Simulation summary

C13H11BrN2O (P-1, #2)
functional: r2SCAN+rVV10
energy spacing of the two uppermost valence bands: 0.01 eV